Compound; Space group; Case; Method; Remark; Result
clean Cu(100) surface; -; recoil ejection of Cu from the surface, θ_kick = 25° (outward normal = 0°), random open azimuth, outermost Cu held to the surface by 8 Cu-Cu bonds, 1.01 nm² lateral cell, 0 K; RPBE on r2SCAN geometries; the same calculation in r2SCAN missed its lab check on differences between elements' cohesive energies; neutral Cu removal energy at frozen geometry 3.43 eV
Si3N4/GaN system (polar GaN orientations); -; "N vacancy (charge +3; 5.3 Å into the amorphous Si3N4 from the interface at the N face (000-1) of GaN; nearest its centre are Si at 1.9 Å, N at 2.3 Å and N at 2.3 Å) in a stack"; PBEsol on HSE06 geometries; "atoms' shifts narrowly missed their lab check; one small model of the interface; includes a wider rearrangement of the stack"; "defect-induced initial-state N 1s binding-energy shift for one atom 2.8 Å from the defect center (higher-valued of 2 site types at that distance) 0.99 eV; initial-state contribution to the defect-induced N 1s binding-energy shift of an atom 2.9 Å from the defect's center 1.12 eV; initial-state contribution to the defect-induced Si 2p binding-energy shift of an atom 2.9 Å from the defect's center 0.94 eV; defect-induced chemical shift of the silicon 2p binding energy (initial state, one atom, lower-valued of 2 environments at 3.0 Å from the defect centre) 0.54 eV; defect-induced initial-state Si 2p binding-energy shift for one atom 3.0 Å from the defect center (higher-valued of 2 site types at that distance) 1.12 eV; initial-state contribution to the defect-induced N 1s binding-energy shift of an atom 3.0 Å from the defect's center 1.17 eV"
H interstitial (H_i) near the interface, o-Hf0.5Zr0.5O2(100) on a-Al2O3; -; 6.5 Å into the orthorhombic Hf0.5Zr0.5O2 from interface 1, bonded to 1 O at charge +1, bonded to 1 Hf + 1 Zr at charge -1, Fermi level at the VBM of orthorhombic Hf0.5Zr0.5O2, against H2 molecules; HISS; "one site in one model; its depth differs with its charge; not checked against measurements"; "defect formation energy E_f for q = +1 -3.43 eV; defect formation energy E_f for q = -1 5.92 eV"
ordered AlSb0.75As0.25; P-43m, cubic; Ta at the Al position, ordered alloy; DD-RSH-CAM; -; "most positive stable charge 1 e; lower end of the stable charge-state range 0.00 e"